Simulation summary

Calculations on ZnWN₂ in P6₃/mmc, No. 194 with GW (G₀W₀@r2SCAN) yield a calculated band gap E_g of 0.74 eV. With PBEsol, we obtain for the (100) surface of CaZn2Si2 in I4/mmm (6.3 Å film) a surface energy σ of 1.01 J/m^2. With r2SCAN, we obtain for the Y₃CoTe (110) surface in P2₁/m, No. 11 (t_film = 10.4 Å) a workfunction of 3.18 eV. With PBEsol, we obtain for a neutral Si vacancy in RuAl6Si2 in P31m (27-atom cell, from the pure elements) a formation energy of 1.51 eV. Calculations on MgPtIn in F4̄3m, No. 216 with PBEsol yield a stiffness matrix element C44 of 22.76 GPa, a ν_H of 0.381, a polycrystalline longitudinal sound velocity of 3.742 km/s, a transverse wave speed c_T in a polycrystalline solid of 1.641 km/s and a θ_D^el of 200.6 K. With r2SCAN+D3(BJ)-ATM, we obtain for the Ag₂In₂GeO₆ (010) surface in C2/m, No. 12 (t_film = 9.5 Å) a surface energy σ of 1.27 J/m^2. With PBEsol, we obtain for a Va_O⁰ center in ytterbium oxysulfide in P3̄m1, No. 164 (30-atom simulation cell, with respect to the elemental phases) a formation energy of 2.23 eV. Calculations on Pt₅PdCo₂Ni₄ in Imm2, No. 44 with r2SCAN (remark: doubtful: the run may have ended in a false, metastable or unconverged electronic or spin state) yield a theoretical density of 15.06 g/cm^3, a mean nearest-neighbor separation of 2.615 Å, a unit-cell parameter a of 3.818 Å, a b-axis length of 11.47 Å, a lattice parameter c of 7.219 Å and a mean interatomic distance between nickel and its 12 nearest neighbouring atoms of 2.654 Å. With OFR2, we obtain for a Fe_Cr center in KCr₄O₈ in I4/m, No. 87 (12.5% Fe doping) a N(E) within ~0.4 eV of E_F of 0.341 states/eV per atom, a spin polarization around the Fermi energy of 71.01 %, a net magnetic moment of the simulation cell (spin only) of 18 μ_B and a largest local magnetic moment (spin contribution) of 2.335 μ_B. Calculations on YInGaN₃ in P2₁, No. 4 with PET-OMat-S+D3(BJ) (machine-learned potential) (remark: without LO-TO splitting) yield a maximum zone-center phonon frequency (no LO-TO splitting) of 626 1/cm. With HISS, we obtain for Ca₂MgS₃ in P3̄m1, No. 164 an average electron effective mass of 0.41 m₀. With HISS, we obtain for the (10-10) surface of VIrGa in P-62m (6.2 Å film) a calculated band gap E_g of 0.00 eV. With r2SCAN, we obtain for the (100) surface of La5In3 in I4/mcm (12.7 Å film) a N(E) within ~0.2 eV of E_F of 1.052 states/eV per atom. Calculations on the (001) surface of Co2Ge in P4/nmm (5.8 Å film) with r2SCAN yield a N(E) within ~0.2 eV of E_F of 0.701 states/eV per atom, a spin polarization around the Fermi energy of -24.62 % and a largest local magnetic moment (spin contribution) of 1.613 μ_B. With r2SCAN, we obtain for Sc₃Co₂Pd in P4/mmm, No. 123 a N(E) within ~0.4 eV of E_F of 0.383 states/eV per atom, a spin polarization around the Fermi energy of 40.23 % and a largest local magnetic moment (spin contribution) of 1.251 μ_B. Calculations on W₃MoN₄ in Pmn2₁, No. 31 with HISS yield a N(E) within ~0.4 eV of E_F of 0.414 states/eV per atom. With HSE06, we obtain for the TaNbW₂ (110) surface in P4/mmm, No. 123 (t_film = 11.3 Å) a calculated band gap E_g of 0.00 eV. Calculations on K₃Na₃Bi₂ in P3m1, No. 156 with vdW-DF2 yield a calculated band gap E_g of 0.00 eV. Calculations on a neutral Hf vacancy in HfTi6Sn4 in R-3m (44-atom cell, from the pure elements) with HSE06 (remark: doubtful: it includes the strain energy of another functional's geometry) yield a formation energy of 2.33 eV. Calculations on MgCuAgGeO₄ in I4̄, No. 82 with TASK yield a N(E) within ~0.4 eV of E_F of 0.539 states/eV per atom. Calculations on the ScPdCu (100) surface in Cmcm, No. 63 (t_film = 8.5 Å) with TASK yield a workfunction of 3.69 eV. Calculations on CdZn4Te5 in I-4 with r2SCAN yield a mean atomic volume of 29.8 Å3/atom. With r2SCAN, we obtain for a Hᵢ⁰ center in Sc₃Ru₃Ge₂Si in P6̄2m, No. 189 (supercell of 27 atoms) a largest displacement of a host atom of 0.066 Å. With HSE06, we obtain for Ge₅Se₅S in Cm, No. 8 a calculated band gap E_g of 0.00 eV.